At the hybrid DFT (HSE06) level, F on N's site with added H near the interface of Si3N4 on the polar faces of GaN (1.2 Å into the GaN from interface 1, the Ga face, (0001), of GaN against Si3N4) (remark: one site in one model; its depth differs with its charge; not checked against measurements) shows an E$_{b}$ (>0 bound) vs. interstitial H at 4.9 Å in GaN, E$_{F}$ = E$_{VBM}$(GaN) of 0.26 eV and an E$_{bind}$(H) w.r.t. H_i 4.9 Å into GaN, positive if bound, E$_{F}$ = E$_{midgap}$ of GaN of 0.26 eV.